Compound; Symmetry; Functional; Bulk modulus [GPa]
BeCdSn2P4; I-4; PET-OMat-S+D3(BJ) (machine-learned potential); 69
Rb3NbSe2Te2; Fmm2; r2SCAN; 13
V2MoWO10; P-4; PET-OMat-S (machine-learned potential); 38
Ti3Mo3Ge2Si; P-62m; SevenNet-l3i5 (machine-learned potential); 197